Calculated properties

Crystal	Case	Functional	Remark	Ga 1s binding energy shift in the initial-state approximation, relative to the Ga mean in the pristine film [eV]	Initial-state chemical shift of the Ga 1s XPS binding energy from the same atom's defect-free value [eV]
amorphous mixed oxide of indium, gallium and zinc in the atomic proportions 1:1:2	Ga atom (bonded to 4 O; 3.35 Å from the defect) at an O vacancy (charge +2; the missing O was bonded to 2 In and 2 Zn; nearest metals Zn at 1.8 Å, In at 2.3 Å, In at 2.3 Å, Zn at 2.8 Å and Ga at 3.3 Å)	r2SCAN meta-GGA	not checked against measurements; a learned potential made the glass; without the cell's charged background, about 0.2 eV higher per unit of positive charge; with the core hole its sign may differ	0.02	0.47
amorphous mixed oxide of indium, gallium and zinc in the atomic proportions 1:4:1	Ga atom (neighbours O at 1.79, 1.83 and 1.83 Å; H at 1.76 Å; nearest metal Ga at 3.16 Å; 1.76 Å from the defect) at an O vacancy holding one H (charge +1; as H on metal; the missing O was bonded to 3 Ga; nearest metals Ga at 1.8 Å, Ga at 2.0 Å, Ga at 2.5 Å, Ga at 3.4 Å and In at 3.6 Å)	r2SCAN meta-GGA	not checked against measurements; a learned potential made the glass; without the cell's charged background, about 0.2 eV higher per unit of positive charge; with the core hole its sign may differ	0.50	0.50
amorphous mixed oxide of indium, gallium and zinc in the atomic proportions 1:3:6	Ga atom (with a share of the trapped electrons; neighbours O at 1.88, 1.88 and 1.93 Å; nearest metal Zn at 2.52 Å; 1.69 Å from the defect) at an O vacancy holding one H (charge -1; as H on metal; the missing O was bonded to 1 Ga and 3 Zn; nearest metals Zn at 1.5 Å, Ga at 1.7 Å, Zn at 2.0 Å, Zn at 2.3 Å and Ga at 3.4 Å)	r2SCAN meta-GGA	not checked against measurements; a learned potential made the glass; metals trap two of the electrons, and in HSE06 such forms are almost never as stable as charge +1; without the cell's charged background, about 0.2 eV higher per unit of positive charge; with the core hole its sign may differ	-0.16	-0.05
a-Ga2O3	Ga atom (bonded to 5 O; to 6 O without the defect; 2.95 Å from the defect) at interstitial H (charge -1; as a hydroxyl; nearest metals Ga at 2.3 Å, Ga at 2.5 Å, Ga at 2.7 Å, Ga at 2.8 Å and Ga at 3.0 Å)	r2SCAN meta-GGA	not checked against measurements; a learned potential made the glass; metals trap two of the electrons; includes a lasting rearrangement of the glass; without the cell's charged background, about 0.2 eV higher per unit of positive charge; with the core hole its sign may differ	0.01	0.19